1. hydroxylated wurtzite ZnO(101̄0) (OH_t 3.0 nm⁻², OH_br 3.0 nm⁻², H₂O 3.0 nm⁻²), surface Zn atom (bonded to 4 O, and to O of the adsorbate; 1.4 Å below the adsorbate-free surface's top heavy atom) beside reacted acetic acid (split into C2H3O2 (on Zn) and H (on O)), θ = 0.75 nm⁻²: HSE06 ΔSCF on r2SCAN+rVV10 geometries (remark: other products may be lower) Zn 2p3/2 relative binding energy (substrate line set to zero) 0.44 eV